Computed values

Compound  Symmetry  Functional  Result
In₃P₄Tl  P-43m  DFT (r2SCAN)  bulk modulus 65 GPa
Ni₇Si₈Zr₄  P-42m  DFT (PBEsol)  formation energy -0.86 eV/atom
AgCN  R3m  r2SCAN+rVV10  average volume per atom 16.7 Å3/atom
ScTi2Ru3  Cmmm  DFT (r2SCAN)  average volume per atom 15.0 Å3/atom